Simulation summary

PBEsol predicts that CdAl2O4 in P-42m has a mean electron effective mass of 0.33 electron masses.